DFT results

- Al2MgGeN4 (space group I-42m), temperature: 300, bands: hse06, doping: 19: Boltzmann transport with scattering in proportion to the density of states (r²SCAN's bands fitted to HSE06's, with spin-orbit coupling) Seebeck coefficient at 300 K and an electron concentration of 10¹⁹ cm⁻³ (scattering rate proportional to the DOS) -168 μV K⁻¹, thermoelectric power for 10¹⁹ holes/cm³ at 300 K in the DOS scattering model 433 μV K⁻¹
- Ba3CeSe7 (space group Imm2), temperature: 300, bands: hse06, doping: 19: Boltzmann transport with scattering in proportion to the density of states (r²SCAN's bands fitted to HSE06's, with spin-orbit coupling) Seebeck coefficient at 300 K and an electron concentration of 10¹⁹ cm⁻³ (scattering rate proportional to the DOS) -459 μV K⁻¹, thermoelectric power for 10¹⁹ holes/cm³ at 300 K in the DOS scattering model 352 μV K⁻¹